compound & system & theory & effective coordination number of Mg & mean bond length of Mg [Å] & effective coordination number of Zr & mean bond length of Zr [Å] & effective coordination number of O & mean bond length of O [Å] \\
\hline
Mg-substituted polar orthorhombic ZrO2 with Mg on 3.12% of cation sites and 1.56% of the O sites vacant to compensate it & polar-phase (111) in-plane lattice, ε_∥ = +2%, this phase in its lowest-energy epitaxial orientation, single quasirandom Zr31MgO63 supercell & r²SCAN+rVV10 & 5.3 & 2.116 & 6.5 & 2.150 & 3.3 & 2.150 \\